{"formula": "Li4CdGe2TeS6", "sg": "Cc, No. 9", "xc": "derived from HSE06, and from the study of doping limits (r²SCAN+rVV10, against HSE06's band edges)", "energy span from the hole-doping limit to the electron-doping limit [eV]": 0.62}
{"formula": "NaMg2GaTe4", "sg": "I-42m, No. 121", "xc": "derived from HSE06, and from the study of doping limits (r²SCAN+rVV10, against HSE06's band edges)", "energy span from the hole-doping limit to the electron-doping limit [eV]": 0.94}
{"formula": "magnesium indium selenide", "sg": "I-4, No. 82", "xc": "derived from HSE06, and from the study of doping limits (r²SCAN, against HSE06's band edges)", "energy span from the hole-doping limit to the electron-doping limit [eV]": 1.18}
{"formula": "Zn2Ga2S5", "sg": "C2, No. 5", "xc": "derived from HSE06, and from the study of doping limits (r²SCAN, against HSE06's band edges)", "energy span from the hole-doping limit to the electron-doping limit [eV]": 1.39}